We ran r²SCAN on AgAs3Cu2O12Pb2 (#88) (remark: the magnetic order is undecided) and found that its net magnetization is 0.1 μB per atom. We ran HSE06 with spin-orbit coupling on AsSSbTe2 (#156) and found that its HSE06 direct–fundamental gap difference including SOC is 0.00 eV and its HSE06 band gap reduction due to spin-orbit coupling is 0.29 eV. When Pr2MgNiO6 (praseodymium magnesium nickel oxide) (#148) (element: Ni) is calculated with r2SCAN, harmonic, the 1D u_rms(Ni) at 298 K (r2SCAN) is 0.05 Å. When NOW (#14) is calculated with r²SCAN, the net magnetization is 0.0 μB per atom. When Br2Na7S (#123) is calculated with r2SCAN+rVV10, the net magnetization is 0.0 μB per atom. We ran rev-vdW-DF2 on LiMg2PSb (#8) and found that its theoretical VBM–CBM gap is 0.0 eV. We ran an optimally tuned hybrid with spin-orbit coupling on ordered CdSe0.25S0.75 (#121) and found that its theoretical VBM–CBM gap is 2.4 eV. We ran r²SCAN on SrFeO4 (strontium iron oxide) (#88) and found that its incompressibility is 77 GPa. When O2Sc2Te (#164) (temperature: 300) is calculated with Boltzmann equation in r2SCAN, the mean relative spectral width of the phonon modes at 300 K from Boltzmann transport theory at the r²SCAN level is 2.03 % and the relative coherence contribution to the lattice thermal conductivity at 300 K (BTE, r2SCAN) is 1.72 %. We ran r2SCAN+U on FeCrO3 (R3c) and found that its ΔEf is -2.0 eV per atom. We ran r²SCAN on intermetallic Cr3TcBe (#160) and found that its incompressibility is 153 GPa. We ran r2SCAN+rVV10, without spin-orbit coupling, averaged at 300 K, over all directions on RhSeSi (#14) and found that its average hole effective mass is 0.34 m0. We ran r2SCAN+rVV10 on ordered Hg0.25Cd0.5Zn0.25Se (#121) and found that its D_calc is 6.23 g/cm³, its energy relative to competing phases is 12 meV/atom and its cohesive energy per atom is 2.61 eV per atom. We ran r²SCAN on TiBe2C2 (titanium beryllium carbide) (#164) and found that its incompressibility is 233 GPa. We ran r2SCAN+rVV10 on ClH3INSn (#1) and found that its D_calc is 3.56 g/cm³, its energy relative to competing phases is 2 meV/atom and its cohesive energy per atom is 3.19 eV per atom. When Cs2Te3 (Cmc21) (temperature: 300) is calculated with Boltzmann equation in the hybrid HSE06, the mean ratio of phonon linewidth to phonon frequency at 300 K from the Boltzmann equation with HSE06 force constants is 5.82 %. We ran r²SCAN on Ni4P6SSi (#146) and found that its ΔEf is -0.4 eV per atom. We ran r2SCAN+rVV10 on ordered In0.2Al0.8N (#36) and found that its modulus of rigidity is 112 GPa and its E is 283 GPa. When BiNiO3 (P212121) is calculated with r2SCAN+U, the incompressibility is 128 GPa. When Be2MoO4 (beryllium molybdenum oxide) (#62) is calculated with HSE06, the theoretical smallest direct band-gap energy Eg,dir is 2.13 eV. When SrTa2N4 (strontium tantalum nitride) (#62) is calculated with Meep, on r2SCAN with the gap of HSE06, the WGP extinction ratio at 193 nm is 32.3 dB and the WGP transmittance at 193 nm is 27 %. When Mg4Ti3O10 (magnesium titanium oxide) (#2) is calculated with r²SCAN, the net magnetization is 0.0 μB per atom. We ran r²SCAN on Be2Ge3O8 (Pmn21) (temperature: 300) and found that its lattice thermal conductivity along the most conductive direction at 300 K (BTE, r2SCAN) is 27.78 W m-1 K-1, its mean κ_lat at 300 K with no phonon–isotope scattering (r2SCAN phonon BTE) is 18.26 W m-1 K-1, its Γ_4ph/Γ_total of heat-carrying phonons at 300 K (r2SCAN, BTE) is 5.0 %, its mean free path above which phonons carry half of the heat at 300 K (Boltzmann transport, r²SCAN) is 49.8 nm, its r2SCAN-BTE κl ∥ a at 300 K is 27.78 W m-1 K-1 and its phonon thermal conductivity along b at 300 K from r²SCAN Boltzmann transport calculations is 9.61 W m-1 K-1. When Ti3Mo4C7 (titanium molybdenum carbide) (#166) (spin-orbit: if heavy) is calculated with r²SCAN, the phonon-limited resistivity at 300 K along the most conductive direction (r2SCAN, with any spin-orbit correction) is 46.28 uOhm cm, the ratio of worst-direction to best-direction resistivity in r2SCAN, after any SOC correction is 8.71, the phonon-limited resistivity at 77 K from the Ziman formula (r2SCAN, including any spin-orbit correction) is 4.46 uOhm cm, the relative temperature coefficient of the electron-phonon resistivity, d(ln ρ)/dT, at 300 K is 0.469 % per K, the Drude momentum relaxation time of electrons at 300 K in r2SCAN, with any spin-orbit coupling correction included is 18.2 fs and the ħω_p (r2SCAN, incl. any SOC correction) is 2.02 eV.